DFT results

## amorphous InGaZnO$_4$ cooled from the melt at 270 K/ps, O atom (bonded to 2 In, 1 Ga and 1 Zn at 1.89 to 2.29 Å), defect-free, quenched sample 3
HSE06 on r2SCAN geometries results
remark: such values missed their lab check; a learned potential made the glass; the sign means little, as η is near 1
NQCC C_Q for ¹⁷O: 2.37 MHz

## Al2 Au1 in Fm-3m, N at a vacancy trap on the Au sublattice, N next to 4 Al, including the vacancy's formation, N taken from N2 gas, removed Au referred to the pure element
RPBE on rescaled r2SCAN geometries results
remark: not checked against measurements
energy of solution ΔE$_{sol}$ (ZPE not included): 2.30 eV
energy of solution corrected for zero-point vibrations using r2SCAN frequencies: 2.30 eV